Simulation summary

| crystal | system | functional | Fe partial atomic charge (IAO) [e] | intrinsic atomic orbital charge on the ethanolamine ligand [e] | average H2O ligand charge (IAO) [e] | net IAO charge on coordinated hydroxide [e] | partial charge on the most positive H atom from intrinsic atomic orbital analysis [e] | spin population at the Fe center |
|---|---|---|---|---|---|---|---|---|
| [Fe(C2H7NO)(OH)(H2O)2]+ in aqueous media | distorted trigonal bipyramidal, quintet, ligand bound by 1 alcohol OH and 1 amine N, protonated at coordinated alcohol O; ligand, in any protonation state: ethanolamine | ωB97M-V/SMD//B3LYP-D4 with no outer waters | 1.38 | 0.21 | 0.08 | -0.75 | 0.436 | 3.75 |